Calculated properties

compound  symmetry  theory  volume [Å³/atom]
xenon  P6_3/mmc, No. 194  DFT (LDA)  49.3